Calculated properties

r2SCAN molecular dynamics gives the recoil ejection of SiCl2 from the surface of amorphous SiO2 with free surface OH in reconstructed form, with HCl added at 4.1 per nm² (SiCl2 launched as a whole with 32.21 eV along the outward normal, its Si having 2 bonds to surface O and lying 1.29 Å below the outermost atom, 1.45 nm² surface cell, T = 0 K, single trajectory) (remark: a learned potential made the glass) a kinetic energy of the SiCl2 along the normal (at 6.83 fs) of 29.38 eV, a kinetic energy of the SiCl2 along the normal (at 13.76 fs) of 24.90 eV, a kinetic energy of the SiCl2 along the normal (at 20.9 fs) of 20.76 eV, a kinetic energy of the SiCl2 along the normal (at 29.68 fs) of 17.61 eV, a kinetic energy of the SiCl2 along the normal (at 37.76 fs) of 15.98 eV and a kinetic energy of the SiCl2 along the normal (at 47.78 fs) of 14.84 eV.